Simulation summary

Crystal  System  Method  Remark  Lower bound of log10 of the TiN(100)-to-SiO2 uptake-rate ratio at 150 °C  Upper bound on log10(r_TiN(100)/r_SiO2) at 150 °C
bare TiN(100) versus amorphous SiO2 with 4.1 OH per nm²  initial uptake of (2,4-dimethylpentadienyl)(ethylcyclopentadienyl)ruthenium after the inhibitor pyridine (100 Pa; a layer with a one-molecule gap in each cell wherever it stays), 10 Pa precursor partial pressure  transition-state theory on optB88-vdW//r²SCAN+rVV10 (no better than guessing on published processes)  r2SCAN+rVV10 missed its lab check on sticking probabilities; first steps on ideal surfaces, not a film's selectivity; one patch of a glass that a learned potential made; the limits are for a further step that takes 1 s or no time; the slab has a lower form; this approach missed its lab check on selectivity; uptake on SiO2 is rough; uptake on TiN(100) may be too low  -69.3  -65.0